DFT results

compound	space group	system	method	remark	result
Zn4CdSe4S	Imm2	holes	r2SCAN with spin–orbit coupling	-	(S²σ/τ)_max at T = 300 K 7.1 ×10¹⁰ W/(m K² s); (S²σ/τ)_max at T = 600 K 25 ×10¹⁰ W/(m K² s); (S²σ/τ)_max at T = 900 K 50 ×10¹⁰ W/(m K² s)
Sr5Si3	I4/mcm	electrons	r2SCAN with spin–orbit coupling	The undoped crystal's own electrons and holes change the coefficient by 10 μV/K or more up to 10²¹ per cm³ at 300 K, up to 10²¹ at 600 K and up to 10²¹ at 900 K, and the second set's often at heavier doping and lower temperature too. Those values, of which some even have their sign reversed, hang on the overlap, and on giving electrons and holes the same relaxation time. r2SCAN can close a real gap. HSE06 gives these bands no gap	(S²σ/τ)_max at T = 300 K 0.68 ×10¹⁰ W/(m K² s); (S²σ/τ)_max at T = 600 K 1.7 ×10¹⁰ W/(m K² s); (S²σ/τ)_max at T = 900 K 2.6 ×10¹⁰ W/(m K² s)
SnPtO4	I41md	mobile electrons	r2SCAN with spin–orbit coupling	The undoped crystal's own electrons and holes change the coefficient by 10 μV/K or more up to 10¹⁸ per cm³ at 900 K, and the second set's often at heavier doping and lower temperature too. Those values hang on the gap, and on giving electrons and holes the same relaxation time. r2SCAN usually makes a gap too narrow. HSE06 gives these bands a gap of 2.63 eV	(S²σ/τ)_max at T = 300 K 11 ×10¹⁰ W/(m K² s); (S²σ/τ)_max at T = 600 K 29 ×10¹⁰ W/(m K² s); (S²σ/τ)_max at T = 900 K 41 ×10¹⁰ W/(m K² s)
LuTa3O9	P21/m	holes	HSE06 with spin–orbit coupling	-	(S²σ/τ)_max at T = 300 K 25 ×10¹⁰ W/(m K² s); (S²σ/τ)_max at T = 600 K 32 ×10¹⁰ W/(m K² s); (S²σ/τ)_max at T = 900 K 32 ×10¹⁰ W/(m K² s)
CrMg2SrN4	Pmn21	holes	r2SCAN with spin–orbit coupling	-	(S²σ/τ)_max at T = 300 K 14 ×10¹⁰ W/(m K² s); (S²σ/τ)_max at T = 600 K 33 ×10¹⁰ W/(m K² s); (S²σ/τ)_max at T = 900 K 41 ×10¹⁰ W/(m K² s)
MoSb2O6	P-1	mobile electrons	HSE06 with spin–orbit coupling	-	(S²σ/τ)_max at T = 300 K 6.4 ×10¹⁰ W/(m K² s); (S²σ/τ)_max at T = 600 K 11 ×10¹⁰ W/(m K² s); (S²σ/τ)_max at T = 900 K 14 ×10¹⁰ W/(m K² s)
RhAgBaF6	P312	mobile electrons	HSE06 with spin–orbit coupling	-	(S²σ/τ)_max at T = 300 K 13 ×10¹⁰ W/(m K² s); (S²σ/τ)_max at T = 600 K 13 ×10¹⁰ W/(m K² s); (S²σ/τ)_max at T = 900 K 10 ×10¹⁰ W/(m K² s)
DyLiRb2Br6	Fm-3m	mobile electrons	HSE06 hybrid DFT	-	(S²σ/τ)_max at T = 300 K 20 ×10¹⁰ W/(m K² s); (S²σ/τ)_max at T = 600 K 43 ×10¹⁰ W/(m K² s); (S²σ/τ)_max at T = 900 K 55 ×10¹⁰ W/(m K² s)
Sn2PtFeNb2	I-42d	holes	r2SCAN with spin–orbit coupling	The undoped crystal's own electrons and holes change the coefficient by 10 μV/K or more up to 10¹⁸ per cm³ at 600 K and up to 10¹⁹ at 900 K, and the second set's often at heavier doping and lower temperature too. Those values, of which some even have their sign reversed, hang on the gap, and on giving electrons and holes the same relaxation time. HSE06 gives these bands a gap of 1.08 eV	(S²σ/τ)_max at T = 300 K 18 ×10¹⁰ W/(m K² s); (S²σ/τ)_max at T = 600 K 47 ×10¹⁰ W/(m K² s); (S²σ/τ)_max at T = 900 K 68 ×10¹⁰ W/(m K² s)
Sc2Te3	Fddd	holes	HSE06 with spin–orbit coupling	-	(S²σ/τ)_max at T = 300 K 3.7 ×10¹⁰ W/(m K² s); (S²σ/τ)_max at T = 600 K 9.7 ×10¹⁰ W/(m K² s); (S²σ/τ)_max at T = 900 K 17 ×10¹⁰ W/(m K² s)
ZrFeTe	F-43m	holes	r2SCAN with spin–orbit coupling	The undoped crystal's own electrons and holes change the coefficient by 10 μV/K or more up to 10¹⁸ per cm³ at 900 K, and the second set's often at heavier doping and lower temperature too. Those values hang on the gap, and on giving electrons and holes the same relaxation time. r2SCAN usually makes a gap too narrow. HSE06 gives these bands a gap of 1.77 eV	(S²σ/τ)_max at T = 300 K 33 ×10¹⁰ W/(m K² s); (S²σ/τ)_max at T = 600 K 83 ×10¹⁰ W/(m K² s); (S²σ/τ)_max at T = 900 K 120 ×10¹⁰ W/(m K² s)
PbBaSi2O6	Cmcm	holes	r2SCAN with spin–orbit coupling	-	(S²σ/τ)_max at T = 300 K 12 ×10¹⁰ W/(m K² s); (S²σ/τ)_max at T = 600 K 24 ×10¹⁰ W/(m K² s); (S²σ/τ)_max at T = 900 K 29 ×10¹⁰ W/(m K² s)
Ba3Si4	P42/mnm	holes	HSE06 with spin–orbit coupling	-	(S²σ/τ)_max at T = 300 K 10 ×10¹⁰ W/(m K² s); (S²σ/τ)_max at T = 600 K 17 ×10¹⁰ W/(m K² s); (S²σ/τ)_max at T = 900 K 17 ×10¹⁰ W/(m K² s)
LaB3O6	C2/c	electrons	r2SCAN with spin–orbit coupling	The electrons are so heavy that they may hop rather than move in bands, which the calculation assumes	(S²σ/τ)_max at T = 300 K 1.4 ×10¹⁰ W/(m K² s); (S²σ/τ)_max at T = 600 K 1.1 ×10¹⁰ W/(m K² s); (S²σ/τ)_max at T = 900 K 0.87 ×10¹⁰ W/(m K² s)
PtCuPS2	Cmc21	holes	r2SCAN with spin–orbit coupling	The undoped crystal's own electrons and holes change the coefficient by 10 μV/K or more up to 10¹⁹ per cm³ at 300 K, up to 10¹⁹ at 600 K and up to 10²⁰ at 900 K, and the second set's often at heavier doping and lower temperature too. Those values, of which some even have their sign reversed, hang on the gap, and on giving electrons and holes the same relaxation time. r2SCAN usually makes a gap too narrow. HSE06 gives these bands a gap of 0.71 eV	(S²σ/τ)_max at T = 300 K 3.3 ×10¹⁰ W/(m K² s); (S²σ/τ)_max at T = 600 K 9.1 ×10¹⁰ W/(m K² s); (S²σ/τ)_max at T = 900 K 19 ×10¹⁰ W/(m K² s)
KH3PO3F	P21/c	holes	HSE06 with spin–orbit coupling	The holes are so heavy that they may hop rather than move in bands, which the calculation assumes	(S²σ/τ)_max at T = 300 K 3.1 ×10¹⁰ W/(m K² s); (S²σ/τ)_max at T = 600 K 2.0 ×10¹⁰ W/(m K² s); (S²σ/τ)_max at T = 900 K 1.7 ×10¹⁰ W/(m K² s)
AlInCu2Te4	I-4	mobile electrons	HSE06 with spin–orbit coupling	-	peak thermoelectric power factor per relaxation time at 300 K for a thermopower magnitude of 100 μV/K or more 6.8 ×10¹⁰ W/(m K² s)
HfSeS	P3m1	holes	HSE06 with spin–orbit coupling	-	peak thermoelectric power factor per relaxation time at 300 K for a thermopower magnitude of 100 μV/K or more 5.4 ×10¹⁰ W/(m K² s)
Ir3ScSi7	R-3c	mobile electrons	r2SCAN with spin–orbit coupling	The undoped crystal's own electrons and holes change the coefficient by 10 μV/K or more up to 10²⁰ per cm³ at 300 K, up to 10²¹ at 600 K and up to 10²¹ at 900 K, and the second set's often at heavier doping and lower temperature too. Those values hang on the overlap, and on giving electrons and holes the same relaxation time. HSE06 gives these bands no gap	(S²σ/τ)_max at T = 300 K 6.0 ×10¹⁰ W/(m K² s); (S²σ/τ)_max at T = 600 K 14 ×10¹⁰ W/(m K² s); (S²σ/τ)_max at T = 900 K 16 ×10¹⁰ W/(m K² s)
FeP3	P-1	holes	r2SCAN with spin–orbit coupling	The undoped crystal's own electrons and holes change the coefficient by 10 μV/K or more up to 10¹⁸ per cm³ at 600 K and up to 10¹⁹ at 900 K, and the second set's often at heavier doping and lower temperature too. Those values, of which some even have their sign reversed, hang on the gap, and on giving electrons and holes the same relaxation time. r2SCAN usually makes a gap too narrow	(S²σ/τ)_max at T = 300 K 7.8 ×10¹⁰ W/(m K² s); (S²σ/τ)_max at T = 600 K 15 ×10¹⁰ W/(m K² s); (S²σ/τ)_max at T = 900 K 20 ×10¹⁰ W/(m K² s)
Y2Sr3O6	I4/mmm	mobile electrons	HSE06 with spin–orbit coupling	-	peak thermoelectric power factor per relaxation time at 900 K for a thermopower magnitude of 100 μV/K or more 13 ×10¹⁰ W/(m K² s)
vacancy-ordered double perovskite SnCs2Cl6	Fm-3m	holes	r2SCAN with spin–orbit coupling	-	(S²σ/τ)_max at T = 300 K 23 ×10¹⁰ W/(m K² s); (S²σ/τ)_max at T = 600 K 31 ×10¹⁰ W/(m K² s); (S²σ/τ)_max at T = 900 K 35 ×10¹⁰ W/(m K² s)
Sn2In2O7	Fd-3m	mobile electrons	r2SCAN with spin–orbit coupling	-	(S²σ/τ)_max at T = 300 K 1.8 ×10¹⁰ W/(m K² s); (S²σ/τ)_max at T = 600 K 4.8 ×10¹⁰ W/(m K² s); (S²σ/τ)_max at T = 900 K 8.7 ×10¹⁰ W/(m K² s)
Ca7H12Cl2	P-6	holes	r2SCAN with spin–orbit coupling	The holes are so heavy that they may hop rather than move in bands, which the calculation assumes	(S²σ/τ)_max at T = 300 K 14 ×10¹⁰ W/(m K² s); (S²σ/τ)_max at T = 600 K 25 ×10¹⁰ W/(m K² s); (S²σ/τ)_max at T = 900 K 32 ×10¹⁰ W/(m K² s)
PbLi8O6	R-3	holes	r2SCAN with spin–orbit coupling	-	(S²σ/τ)_max at T = 300 K 36 ×10¹⁰ W/(m K² s); (S²σ/τ)_max at T = 600 K 47 ×10¹⁰ W/(m K² s); (S²σ/τ)_max at T = 900 K 45 ×10¹⁰ W/(m K² s)
wurtzite GeSi	-	holes	r2SCAN with spin–orbit coupling	The undoped crystal's own electrons and holes change the coefficient by 10 μV/K or more up to 10¹⁸ per cm³ at 600 K and up to 10¹⁹ at 900 K, and the second set's often at heavier doping and lower temperature too. Those values, of which some even have their sign reversed, hang on the gap, and on giving electrons and holes the same relaxation time. r2SCAN usually makes a gap too narrow. HSE06 gives these bands a gap of 0.91 eV	peak thermoelectric power factor per relaxation time at 300 K for a thermopower magnitude of 100 μV/K or more 3.9 ×10¹⁰ W/(m K² s); peak thermoelectric power factor per relaxation time at 600 K for a thermopower magnitude of 100 μV/K or more 12 ×10¹⁰ W/(m K² s); peak thermoelectric power factor per relaxation time at 900 K for a thermopower magnitude of 100 μV/K or more 26 ×10¹⁰ W/(m K² s)
PdMg2O4	Imma	mobile electrons	HSE06 with spin–orbit coupling	-	(S²σ/τ)_max at T = 300 K 16 ×10¹⁰ W/(m K² s); (S²σ/τ)_max at T = 600 K 42 ×10¹⁰ W/(m K² s); (S²σ/τ)_max at T = 900 K 67 ×10¹⁰ W/(m K² s)
InBaAsO	Pmc21	mobile electrons	r2SCAN with spin–orbit coupling	The undoped crystal's own electrons and holes change the coefficient by 10 μV/K or more up to 10¹⁸ per cm³ at 900 K, and the second set's often at heavier doping and lower temperature too. Those values hang on the gap, and on giving electrons and holes the same relaxation time. r2SCAN usually makes a gap too narrow. HSE06 gives these bands a gap of 1.08 eV	peak thermoelectric power factor per relaxation time at 900 K for a thermopower magnitude of 100 μV/K or more 17 ×10¹⁰ W/(m K² s)
wurtzite InAs	P63mc	holes	r2SCAN with spin–orbit coupling	The undoped crystal's own electrons and holes change the coefficient by 10 μV/K or more up to 10¹⁸ per cm³ at 300 K, up to 10¹⁹ at 600 K and up to 10¹⁹ at 900 K, and the second set's often at heavier doping and lower temperature too. Those values, of which some even have their sign reversed, hang on the gap, and on giving electrons and holes the same relaxation time. r2SCAN usually makes a gap too narrow. HSE06 gives these bands a gap of 0.36 eV	peak thermoelectric power factor per relaxation time at 300 K for a thermopower magnitude of 100 μV/K or more 3.9 ×10¹⁰ W/(m K² s); peak thermoelectric power factor per relaxation time at 600 K for a thermopower magnitude of 100 μV/K or more 14 ×10¹⁰ W/(m K² s)
BiTeSe	C2/m	mobile electrons	HSE06 with spin–orbit coupling	-	(S²σ/τ)_max at T = 300 K 11 ×10¹⁰ W/(m K² s); (S²σ/τ)_max at T = 600 K 45 ×10¹⁰ W/(m K² s); (S²σ/τ)_max at T = 900 K 82 ×10¹⁰ W/(m K² s)
Al4CON2	I-42m	mobile electrons	HSE06 with spin–orbit coupling	-	peak thermoelectric power factor per relaxation time at 600 K for a thermopower magnitude of 100 μV/K or more 7.4 ×10¹⁰ W/(m K² s); peak thermoelectric power factor per relaxation time at 900 K for a thermopower magnitude of 100 μV/K or more 15 ×10¹⁰ W/(m K² s)
CdBeSi2As4	I-4	mobile electrons	r2SCAN with spin–orbit coupling	-	peak thermoelectric power factor per relaxation time at 300 K for a thermopower magnitude of 100 μV/K or more 16 ×10¹⁰ W/(m K² s)